First-principles data

CdInPSe (R3m, rhombohedral), P-on-Se antisite | r2SCAN+rVV10 with HSE06 band edges | trap level Et − Ev (0/-): 0.05 eV | trap depth Ec − Et (0/-): 1.31 eV
BiCa2Na3O6 (Fddd, orthorhombic), (103) facet, O-terminated, with Na3Ca2BiO4 beneath, from the bulk band edges | HSE06 hybrid DFT | E_vac − E_CBM: 2.65 eV